DFT results

At the r²SCAN+rVV10 level, C7H12AlBCl6N2 (P21) shows an electron mass parallel to the b-axis of 20 m₀ and an effective mass of electrons along the crystallographic a axis of 39 m₀. At the r²SCAN+rVV10 level, C4H10ClF2N (P21/c) shows an electron effective mass m_e* at 11° from c of 0.91 m₀, an electron mass parallel to the b-axis of 1.0 m₀ and an effective mass of electrons at an angle of 11° to the normal of the (100) plane of 1.3 m₀. At the r²SCAN+rVV10 level, MoS6Se2W3 (P-6m2) shows an electron mass m* in the basal (ab) plane of 0.45 m₀. At the r²SCAN+rVV10 level, Ba3S8Ta2 (R-3m) shows an electron mass m* in the basal (ab) plane of 1.2 m₀ and a c-axis electron effective mass of 1.1 m₀. At the r²SCAN+rVV10 level, SSeSr4Te2 (P2/m) shows an electron effective mass m_e* at 12° to [10−1] of 0.39 m₀, an electron mass parallel to the b-axis of 0.40 m₀ and an electron effective mass m_e* at 12° to [101] of 0.41 m₀. At the r²SCAN+rVV10 level, beta-Pb3(PO4)2 (R-3m) shows an electron mass m* in the basal (ab) plane of 0.55 m₀ and a c-axis electron effective mass of 0.80 m₀. At the r2SCAN level, Sr2InReO6 (P21/c) shows an effective mass of electrons at an angle of 22° to the normal of the (100) plane of 1.4 m₀, an electron mass parallel to the b-axis of 3.8 m₀ and an electron effective mass m_e* at 3° to [10−1] of 4.8 m₀. According to r²SCAN+rVV10, Hf2K2MnTe6 (C2/m) has an electron effective mass at 2° from the a axis of 0.48 m₀, an electron mass parallel to the b-axis of 0.71 m₀ and an electron effective mass at 2° from c* of 3.9 m₀. According to r²SCAN+rVV10, AuCsSe2 (P4/mbm) has an electron mass m* in the basal (ab) plane of 1.8 m₀ and a c-axis electron effective mass of 0.26 m₀. At the r²SCAN+rVV10 level, ScBr2Cl (C2/m) shows an electron mass parallel to the b-axis of 2.0 m₀, an electron effective mass at 3° from the a axis of 2.6 m₀ and an electron effective mass at 3° from c* of 4.1 m₀. According to r²SCAN+U, Mn3Fe2Cr(PO4)6 (P1) has an electron effective mass m_e* at 15° to [110] of 0.87 m₀ and an electron effective mass m_e* at 17° to [1−10] of 1.0 m₀. At the r²SCAN+rVV10 level, C18H18OSi (P21) shows an electron mass parallel to the b-axis of 13 m₀, an electron effective mass at 10° from c* of 16 m₀ and an electron effective mass at 10° from the a axis of 33 m₀.